Computed values

Q: What does LAK on r2SCAN geometries give for an O atom (neighbours Ga at 1.90 Å (which has 5 O), Ga at 2.00 Å (5 O), In at 2.16 Å (4 O); 3.54 Å from the defect) at an O vacancy with one H 3.7 Å away (charge 0; as H on metal; the missing O was bonded to 2 In and 1 Ga; the metals nearest to the vacant site are In at 2.0 Å, Zn at 2.2 Å, Zn at 2.6 Å, Zn at 2.7 Å and Ga at 2.9 Å) in a-InGaZnO4 model prepared by cooling at 270 K/ps (remark: a learned potential made the glass; it may ionize in a larger cell)?
A: The s-orbital spin population in the atom's PAW sphere is 0.008 electrons and the p-orbital spin population in the atom's PAW sphere is 0.058 electrons.